Calculations on Pd3Sn2P (space group Cmc2_1) with DFT (r2SCAN) yield a principal component of the electric field gradient at the tin site of 17.6 ×10²¹ V/m², an electric field gradient asymmetry η at the tin nucleus of 0.83, a principal component of the electric field gradient at the phosphorus site of -2.83 ×10²¹ V/m² and an electric field gradient asymmetry η at the phosphorus nucleus of 0.95. Calculations on Zr3Pt3Zn2Al (space group Amm2) with DFT (r2SCAN) yield a principal component of the electric field gradient at the zinc site of 1.69 ×10²¹ V/m², an electric field gradient asymmetry η at the zinc nucleus of 0.22, a magnitude of the Zn quadrupole coupling constant of 5.00 MHz, a highest Zn NQR frequency of 1.49 MHz, a principal component of the electric field gradient at the aluminum site of 0.24 ×10²¹ V/m² and an electric field gradient asymmetry η at the aluminum nucleus of 0.34. With DFT (r2SCAN), we obtain for Ca2RhPt3Sn4 (space group P-4m2) a principal component of the electric field gradient at the calcium site of 0.91 ×10²¹ V/m², an electric field gradient asymmetry η at the calcium nucleus of 0.13, a magnitude of the Ca quadrupole coupling constant of 0.897 MHz and a highest Ca NQR frequency of 0.192 MHz. Calculations on La3AgAl3 (space group C2/m) with DFT (r2SCAN) yield a principal component of the electric field gradient at the silver site of -3.55 ×10²¹ V/m² and an electric field gradient asymmetry η at the silver nucleus of 0.36. With r2SCAN+rVV10, we obtain for Sr2BiTe (space group Cmcm) a principal component of the electric field gradient at the bismuth site of 63.5 ×10²¹ V/m², an electric field gradient asymmetry η at the bismuth nucleus of 1, a magnitude of the Bi quadrupole coupling constant of 648 MHz, a highest Bi NQR frequency of 98.8 MHz, a principal component of the electric field gradient at the tellurium site of -1.24 ×10²¹ V/m² and an electric field gradient asymmetry η at the tellurium nucleus of 0.09. With DFT (r2SCAN), we obtain for ScTi2AlC (space group P4/mmm) a principal component of the electric field gradient at the scandium site of -8.75 ×10²¹ V/m², an electric field gradient asymmetry η at the scandium nucleus of 0.00, a magnitude of the Sc quadrupole coupling constant of 46.5 MHz, a highest Sc NQR frequency of 9.97 MHz, a principal component of the electric field gradient at the titanium site of -13.1 ×10²¹ V/m² and an electric field gradient asymmetry η at the titanium nucleus of 0.19. Calculations on KLaZnS3 (space group Pnma) with DFT (r2SCAN) yield a principal component of the electric field gradient at the potassium site of 0.52 ×10²¹ V/m², an electric field gradient asymmetry η at the potassium nucleus of 0.16, a magnitude of the K quadrupole coupling constant of 0.757 MHz, a highest K NQR frequency of 0.380 MHz, a principal component of the electric field gradient at the lanthanum site of 6.91 ×10²¹ V/m² and an electric field gradient asymmetry η at the lanthanum nucleus of 0.79. With DFT (r2SCAN), we obtain for Zr3NiPt2Ga2Al (space group Amm2) a principal component of the electric field gradient at the nickel site of 2.39 ×10²¹ V/m², an electric field gradient asymmetry η at the nickel nucleus of 0.62, a magnitude of the Ni quadrupole coupling constant of 9.37 MHz, a highest Ni NQR frequency of 4.98 MHz, a principal component of the electric field gradient at the gallium site of -2.49 ×10²¹ V/m² and an electric field gradient asymmetry η at the gallium nucleus of 0.09.